Within r2SCAN+rVV10, tetragonal RaIF (#129) is found to have a volumetric mass density of 6.75 g/cm3, a formation energy ΔEcp relative to the most competing phases of -75 meV per atom and a cohesive energy (E_coh) of 4.51 eV atom⁻¹.
Within r2SCAN+rVV10, orthorhombic NaTe3 (#63) is found to have a volumetric mass density of 5.17 g/cm3, a formation energy ΔEcp relative to the most competing phases of 119 meV per atom, a cohesive energy (E_coh) of 2.51 eV atom⁻¹ and an electronic DOS g(EF) of 0.40 per eV per atom.
Within r2SCAN+rVV10, rhombohedral ordered Sn0.2Ge0.8Te (#160) is found to have a volumetric mass density of 6.20 g/cm3, a formation energy ΔEcp relative to the most competing phases of 28 meV per atom and a cohesive energy (E_coh) of 3.31 eV atom⁻¹.
Within r2SCAN, trigonal Ti3Nb2Mo (#156) is found to have a volumetric mass density of 6.94 g/cm3, a formation energy ΔEcp relative to the most competing phases of 36 meV per atom, a cohesive energy (E_coh) of 5.44 eV atom⁻¹ and an electronic DOS g(EF) of 1.17 per eV per atom.
Within r2SCAN+rVV10, rhombohedral NaRaF3 (#167) is found to have a volumetric mass density of 6.50 g/cm3, a formation energy ΔEcp relative to the most competing phases of 18 meV per atom and a cohesive energy (E_coh) of 4.73 eV atom⁻¹.
Within r2SCAN, AcGaAlH (P3m1) is found to have a volumetric mass density of 6.65 g/cm3 and a cohesive energy (E_coh) of 3.61 eV atom⁻¹.
Within r2SCAN, tetragonal LiGaO2 (#122) is found to have a volumetric mass density of 4.20 g/cm3. Measurements on LiGaO2 (orthorhombic, class 2mm, Pna21) find a density of 4.19 g/cm³.
Within r2SCAN+rVV10, hexagonal EuYbSnCl6 (#174) is found to have a volumetric mass density of 5.18 g/cm3 and a cohesive energy (E_coh) of 3.99 eV atom⁻¹.